First-principles data

MACE-MPA-0 (machine-learned potential) predicts that rhombohedral ScSbLa2O6 (space group R3, no. 146) has a wavenumber of the lowest-lying optical phonon at the Brillouin zone centre (negative if imaginary) of 55.29 cm⁻¹.
rVV10 predicts that MnCoLi2 (space group P4/mmm) has a wavenumber of the lowest-lying optical phonon at the Brillouin zone centre (negative if imaginary) of 132.9 cm⁻¹.
r²SCAN+D3(BJ) predicts that triclinic C12H4F4Cl2O2 (space group P-1, no. 2) (at 2 GPa) has a wavenumber of the lowest-lying optical phonon at the Brillouin zone centre (negative if imaginary) of 47.32 cm⁻¹.
PBEsol predicts that LiAgScAlS4 (space group I-4) has a wavenumber of the lowest-lying optical phonon at the Brillouin zone centre (negative if imaginary) of 55.60 cm⁻¹, an ε_∞ (isotropic average) of 5.670, a directionally averaged long-wavelength refractive index of 2.381 and a double refraction (n_e − n_o) of 0.011.
PET-OMat-S (machine-learned potential) predicts that cubic intermetallic ZrCo7 (space group Fm-3m, no. 225) has a wavenumber of the lowest-lying optical phonon at the Brillouin zone centre (negative if imaginary) of 53.26 cm⁻¹.
optB86b-vdW predicts that cubic intermetallic MgZrRhIn (space group F-43m, no. 216) has a wavenumber of the lowest-lying optical phonon at the Brillouin zone centre (negative if imaginary) of 141.7 cm⁻¹.
PET-OMat-S (machine-learned potential) predicts that Cu2Fe2TeO6 (space group C2/m) has a wavenumber of the lowest-lying optical phonon at the Brillouin zone centre (negative if imaginary) of 50.20 cm⁻¹.
PET-MAD-S 1.6+D3(BJ) (machine-learned potential) gives rhombohedral RaSrSTe (space group R3m, no. 160) a wavenumber of the lowest-lying optical phonon at the Brillouin zone centre (negative if imaginary) of 62.28 cm⁻¹.